r²SCAN+rVV10 predicts that a 5-atom Re cluster on monolayer WS2 (lowest flat-lying form) has a shortest Re-Re distance within the cluster of 2.23 Å, a shortest distance to a surface S atom of 2.29 Å, a net Bader charge on the cluster of 1.03 e, a net Hirshfeld spin moment on the cluster of 1.1 μB and an adhesion energy against the free cluster frozen in this shape (positive if bound) of 4.46 eV. r²SCAN+rVV10 predicts that Re_4 on the (101) face of α-cristobalite SiO₂, single silanol number 4.9 OH/nm² (lowest flat-lying form) (remark: may include a change of the surface itself; the flat form isn't level) has a shortest Re-Re distance within the cluster of 2.24 Å, a shortest distance to a surface O atom of 2.22 Å, a net Bader charge on the cluster of 0.19 e, a net Hirshfeld spin moment on the cluster of 0.0 μB and an adhesion energy against the free cluster frozen in this shape (positive if bound) of 2.16 eV. PBEsol predicts that a 2-atom Re cluster on bare θ-TaN(0001), ending in Ta (lowest flat-lying form) has a shortest Re-Re distance within the cluster of 2.83 Å, a shortest distance to a surface Ta atom of 2.51 Å, a net Bader charge on the cluster of -1.41 e, a net Hirshfeld spin moment on the cluster of 0.0 μB and an adhesion energy against the free cluster frozen in this shape (positive if bound) of 13.58 eV.